Simulation summary

compound	case	theory	remark	equilibrium trap charge state with E$_F$ at E$_v$ of a-In$_2$O$_3$ [e]	equilibrium charge state at E$_F$ = E$_C$ in a-In$_2$O$_3$ [e]
vacant O site with NH introduced, near the interface of amorphous HfO$_2$ on amorphous In$_2$O$_3$	0.6 Å into the amorphous In2O3 from interface 1	r²SCAN	one site in one model; shallow levels aren't counted; the passivant doesn't stay bonded at the defect; includes a wider rearrangement of the stack	4	0.00